Simulation summary

## TaSSe, sheet
DFT-r2SCAN results
density of states within about 0.2 eV of the Fermi level: 0.795 states/eV per atom
mean in-plane Young's modulus of the sheet: 104.4 N/m

## Ru5Mn3 in I4/mmm
DFT-r2SCAN results
remark: not the ground state; doubtful
density of states within about 0.2 eV of the Fermi level: 0.951 states/eV per atom
spin polarisation near the Fermi level: 8.61 %
shear modulus (Hill average): 80.22 GPa
Young's modulus (Hill average): 211.3 GPa
elastic constant C11: 281.9 GPa
elastic constant C12: 128.4 GPa

## InAlPSb in P21/m, +2% biaxial strain in the (001) plane
DFT (LDA) results
density of states within about 0.2 eV of the Fermi level: 0.344 states/eV per atom

## HfZrVS6 in R3
vdW-DF-C09 results
density of states within about 0.2 eV of the Fermi level: 0.548 states/eV per atom
spin polarisation near the Fermi level: 96.67 %
largest spin moment on one atom: 1.142 μB